Simulation summary

| Crystal | Symmetry | Functional | Energy offset between the first and second valence bands [eV] |
|---|---|---|---|
| BaSbS2F | P4/nmm, No. 129 | r2SCAN | 0.00 |
| C3H5N3S | P21/c | r²SCAN+rVV10 | 0.00 |